Calculated properties

| formula | symmetry | method | result |
|---|---|---|---|
| CuAlAsO | P4/nmm | r2SCAN | interband contribution to ε<sub>2</sub> at 0.5 eV 7.8; interband contribution to ε<sub>2</sub> at 0.75 eV 6.6; interband contribution to ε<sub>2</sub> at 1 eV 7.5; interband contribution to ε<sub>2</sub> at 1.25 eV 8.1; interband contribution to ε<sub>2</sub> at 1.5 eV 13; interband contribution to ε<sub>2</sub> at 2 eV 13 |
| NbPd<sub>4</sub>In | C2/m | r2SCAN | interband contribution to ε<sub>2</sub> at 3 eV 20; interband contribution to ε<sub>2</sub> at 5 eV 6.7 |
| Mg<sub>5</sub>Au<sub>4</sub> | P6<sub>3</sub>/mcm | r2SCAN | interband contribution to ε<sub>2</sub> at 0.5 eV 108; interband contribution to ε<sub>2</sub> at 0.75 eV 80; interband contribution to ε<sub>2</sub> at 1 eV 69; interband contribution to ε<sub>2</sub> at 1.25 eV 44; interband contribution to ε<sub>2</sub> at 1.5 eV 24; interband contribution to ε<sub>2</sub> at 2 eV 12 |
| ZrNi4Ir | F-43m | r2SCAN | interband contribution to ε<sub>2</sub> at 3 eV 17; interband contribution to ε<sub>2</sub> at 5 eV 9.1 |
| La2Rh3PdSn2 | P3m1 | r2SCAN | interband contribution to ε<sub>2</sub> at 0.5 eV 76; interband contribution to ε<sub>2</sub> at 0.75 eV 29; interband contribution to ε<sub>2</sub> at 1 eV 20; interband contribution to ε<sub>2</sub> at 1.25 eV 17; interband contribution to ε<sub>2</sub> at 1.5 eV 16; interband contribution to ε<sub>2</sub> at 2 eV 15 |
| Ca<sub>12</sub>Ag<sub>6</sub>Sn | Im-3 | r2SCAN | interband contribution to ε<sub>2</sub> at 3 eV 4.3; interband contribution to ε<sub>2</sub> at 5 eV 2.8 |
| Sc<sub>2</sub>NiGe<sub>2</sub> | P4/mbm | r2SCAN | interband contribution to ε<sub>2</sub> at 0.5 eV 44; interband contribution to ε<sub>2</sub> at 0.75 eV 28; interband contribution to ε<sub>2</sub> at 1 eV 27; interband contribution to ε<sub>2</sub> at 1.25 eV 20; interband contribution to ε<sub>2</sub> at 1.5 eV 20; interband contribution to ε<sub>2</sub> at 2 eV 21 |
| Pd4CuAl3 | P4/mmm | r2SCAN | interband contribution to ε<sub>2</sub> at 3 eV 5.8; interband contribution to ε<sub>2</sub> at 5 eV 5.0 |
| Y3In11 | Immm | r2SCAN | interband contribution to ε<sub>2</sub> at 3 eV 15; interband contribution to ε<sub>2</sub> at 5 eV 3.7 |
| LaNi<sub>3</sub>PdGa | P2/m | r2SCAN | interband contribution to ε<sub>2</sub> at 0.5 eV 89; interband contribution to ε<sub>2</sub> at 0.75 eV 59; interband contribution to ε<sub>2</sub> at 1 eV 43; interband contribution to ε<sub>2</sub> at 1.25 eV 37; interband contribution to ε<sub>2</sub> at 1.5 eV 30; interband contribution to ε<sub>2</sub> at 2 eV 21 |
| LaPdP | P6<sub>3</sub>/mmc | r2SCAN | interband contribution to ε<sub>2</sub> at 3 eV 11; interband contribution to ε<sub>2</sub> at 5 eV 8.4 |
| γ-Ga | - | r2SCAN | interband contribution to ε<sub>2</sub> at 3 eV 11; interband contribution to ε<sub>2</sub> at 5 eV 2.2 |
| Cu<sub>2</sub>Ag<sub>7</sub> | C2/m | r2SCAN | interband contribution to ε<sub>2</sub> at 3 eV 3.0; interband contribution to ε<sub>2</sub> at 5 eV 3.9 |
| Mo<sub>2</sub>Ru<sub>5</sub>SiB<sub>2</sub> | P4/mbm | r2SCAN | interband contribution to ε<sub>2</sub> at 0.5 eV 25; interband contribution to ε<sub>2</sub> at 0.75 eV 19; interband contribution to ε<sub>2</sub> at 1 eV 28; interband contribution to ε<sub>2</sub> at 1.25 eV 36; interband contribution to ε<sub>2</sub> at 1.5 eV 31; interband contribution to ε<sub>2</sub> at 2 eV 30 |
| Mg<sub>5</sub>AgAu<sub>2</sub>In<sub>2</sub> | P4/mbm | r2SCAN | interband contribution to ε<sub>2</sub> at 3 eV 4.4; interband contribution to ε<sub>2</sub> at 5 eV 1.7 |
| Sr3Pd4Ge4 | Immm | r2SCAN | interband contribution to ε<sub>2</sub> at 3 eV 6.9; interband contribution to ε<sub>2</sub> at 5 eV 5.3 |